First-principles data

At the r²SCAN on HSE06 geometries level, arsenic on the nitrogen site neighboring manganese on the gallium site (AsN–MnGa) in wurtzite gallium nitride (space group P6_3mc, No. 186) (charge -1, spin 5/2, about C3v symmetry, nucleus: Ga with 4 N at 1.95 to 1.96 Å, 4.64 Å from the atom with the most spin) shows a quadrupole coupling eQVzz/h of ⁶⁹Ga of 1.74 MHz and a net spin on the atom (in its Voronoi cell) of 0.013 electrons.